Simulation summary

| Crystal | Symmetry | System | Functional | Distance between the Hf-O neighbours that the load stretches most (at 7.4% shear strain) [Å] |
|---|---|---|---|---|
| HfO2 | Pca21 | polar orthorhombic structure, axes b < c < a, in shear on (001) along [100], other stresses relaxed | r²SCAN | 2.426 |